Computed values

A zinc dopant on a cadmium site (Zn_{Cd}) in thallium cadmium zirconium fluoride (TlCdZrF7) (Cmcm) (1 in 4) was studied in LDA (remark: doubtful: it includes the strain energy of another functional's geometry), where its substitution energy equals -0.41 eV.

An indium dopant on a cadmium site (In_{Cd}) in magnesium cadmium oxide (Mg3CdO4) (Cmmm) (1 in 4) was studied in r2SCAN+SOC, where its substitution energy equals 1.14 eV.

Within r2SCAN, a zinc dopant on a tin site (Zn_{Sn}) in CaPd2Sn intermetallic (P63/mmc) (1 in 8) is found to have a substitution energy of 0.51 eV.

An arsenic dopant on a tin site (As_{Sn}) in LaIrSn intermetallic (P31m) (1 in 9) was studied in r2SCAN, where its substitution energy equals -0.19 eV.

Mo substituting for V in Bi4V2O11 (P-1) (1 in 4) was studied in HSE06 (remark: doubtful: the cell isn't fully relaxed), where its substitution energy equals 2.63 eV.

Within MACE-MPA-0 (machine-learned potential), an indium dopant on a silicon site (In_{Si}) in chalcopyrite zinc silicon arsenide (1 in 8) is found to have a substitution energy of 0.46 eV.

Ru substituting for Pt (11-fold site) in Pt2Si (P31m) (1 in 18) was studied in PET-MAD-S 1.6 (machine-learned potential), where its substitution energy equals 0.56 eV.

Within MACE-MPA-0 (machine-learned potential), a hafnium dopant on a calcium site (Hf_{Ca}) in Ca2Zn3InGa4 intermetallic (C222) (1 in 6) is found to have a substitution energy of 1.73 eV.